DFT results

Calculations on Ti(CH3)Cl* → Ti(CH3)* + Cl* on C49 TiSi2(021) (Si-terminated, a < c < b setting) with harmonic transition-state theory on r2SCAN+rVV10//rev-vdW-DF2 (remark: the same calculation in rev-vdW-DF2 missed its lab check on barriers) yield a log10 of the forward rate constant in s⁻¹ (200 °C) of 5.0, a log10 of the forward rate constant in s⁻¹ (300 °C) of 6.4, a log10 of the forward rate constant in s⁻¹ (400 °C) of 7.4 and a log10 of the backward rate constant in s⁻¹ (300 °C, per site at unit coverages) of 9.2.
With harmonic transition-state theory on optB88-vdW//rev-vdW-DF2, we obtain for the reaction BH3* → BH2* + H* on Rh(111) (remark: the same calculation in rev-vdW-DF2 missed its lab check on barriers) a log10 of the forward rate constant in s⁻¹ (200 °C) of 13.0, a log10 of the forward rate constant in s⁻¹ (300 °C) of 13.1, a log10 of the forward rate constant in s⁻¹ (400 °C) of 13.1, a log10 of the backward rate constant in s⁻¹ (300 °C, per site at unit coverages) of 11.1 and a log10 of the reaction probability per collision from the gas (300 °C) of 0.0.
Calculations on *CNC(CH3)NC → *CNC(CH2)NC + *H over Co(0001) with harmonic transition-state theory on optB88-vdW//rev-vdW-DF2 (remark: the same calculation in rev-vdW-DF2 missed its lab check on barriers) yield a log10 of the forward rate constant in s⁻¹ (200 °C) of -3.3, a log10 of the forward rate constant in s⁻¹ (300 °C) of -0.7, a log10 of the forward rate constant in s⁻¹ (400 °C) of 1.1 and a log10 of the backward rate constant in s⁻¹ (300 °C, per site at unit coverages) of 4.3.
With harmonic transition-state theory on rev-vdW-DF2, we obtain for the reaction COOH* → CO* + OH* on Mo(111) (remark: this method missed its lab check on barriers) a log10 of the forward rate constant in s⁻¹ (200 °C) of 11.6, a log10 of the forward rate constant in s⁻¹ (300 °C) of 11.9, a log10 of the forward rate constant in s⁻¹ (400 °C) of 12.1 and a log10 of the backward rate constant in s⁻¹ (300 °C, per site at unit coverages) of 1.9.